Ge11Si in No. 1, Si_{Ge}^0 defect (site 3 of 11), 36-atom supercell | PBEsol | average outward displacement of the defect's nearest neighbors -0.041 angstrom | largest displacement magnitude among host-lattice atoms 0.042 angstrom
ordered GaTe0.5Se0.5 in No. 156, V_{Te}^0 defect (site 2 of 2), 32-atom supercell | PBE+D3(BJ) | average outward displacement of the defect's nearest neighbors -0.277 angstrom | largest displacement magnitude among host-lattice atoms 0.291 angstrom
Cu2InAlSe4 in I-4, neutral In vacancy, 32-atom cell | PBE | average outward displacement of the defect's nearest neighbors -0.166 angstrom | largest displacement magnitude among host-lattice atoms 0.178 angstrom
TaMoSe4 in No. 187, V_{Se}^0 defect (next to 3 Ta), 24-atom supercell | PBE+D3(BJ) | average outward displacement of the defect's nearest neighbors -0.107 angstrom | largest displacement magnitude among host-lattice atoms 0.137 angstrom
LaNiSi in I41md, neutral Ni vacancy, 30-atom cell | PBE | average outward displacement of the defect's nearest neighbors 0.160 angstrom | largest displacement magnitude among host-lattice atoms 0.161 angstrom
niobium nitride in No. 109, V_{N}^0 defect, 36-atom supercell | PBE | average outward displacement of the defect's nearest neighbors 0.017 angstrom | largest displacement magnitude among host-lattice atoms 0.028 angstrom
ordered CdS0.5Se0.5 in No. 166, V_{S}^0 defect, 28-atom supercell | PBE | average outward displacement of the defect's nearest neighbors 0.233 angstrom | largest displacement magnitude among host-lattice atoms 0.248 angstrom
Li2MgPb in No. 225, V_{Mg}^0 defect, 32-atom supercell | r²SCAN | average outward displacement of the defect's nearest neighbors -0.203 angstrom | largest displacement magnitude among host-lattice atoms 0.203 angstrom
NbSeTe in No. 187, Se_{Te}^0 defect, 24-atom supercell | PBE+D3(BJ) | average outward displacement of the defect's nearest neighbors -0.038 angstrom | largest displacement magnitude among host-lattice atoms 0.038 angstrom
NbWSSe3 in No. 156, V_{Se}^0 defect (site 1 of 3), 24-atom supercell | PBE+D3(BJ) | average outward displacement of the defect's nearest neighbors -0.071 angstrom | largest displacement magnitude among host-lattice atoms 0.089 angstrom
InAl2Sb3 in P3m1, neutral Sb vacancy (next to 4 Al), 24-atom cell | PBE | average outward displacement of the defect's nearest neighbors 0.207 angstrom | largest displacement magnitude among host-lattice atoms 1.006 angstrom
HfZrCrN3 in No. 156, Cr_{Zr}^0 defect, 24-atom supercell | PBE | average outward displacement of the defect's nearest neighbors -0.071 angstrom | largest displacement magnitude among host-lattice atoms 0.133 angstrom
ordered In0.4Ga0.6Sb in No. 1, V_{Sb}^0 defect (site 2 of 5), 30-atom supercell | r²SCAN | average outward displacement of the defect's nearest neighbors -0.342 angstrom | largest displacement magnitude among host-lattice atoms 0.608 angstrom
La2TiBiO6 in No. 146, V_{La}^0 defect (site 2 of 2), 30-atom supercell | PBE | average outward displacement of the defect's nearest neighbors 0.344 angstrom | largest displacement magnitude among host-lattice atoms 1.438 angstrom
Pb2SSe in R-3m, neutral Se vacancy, 28-atom cell | PBEsol | average outward displacement of the defect's nearest neighbors -0.087 angstrom | largest displacement magnitude among host-lattice atoms 0.094 angstrom
Mg5ZnO6 in No. 8, V_{O}^0 defect (site 2 of 6), 36-atom supercell | PBEsol | average outward displacement of the defect's nearest neighbors 0.024 angstrom | largest displacement magnitude among host-lattice atoms 0.083 angstrom